{"compound": "SiPd", "space_group": "I-4m2, #119", "method": "rSCAN", "D(E) averaged from about 0.2 eV below to about 0.2 eV above E_F [states/eV per atom]": 0.516}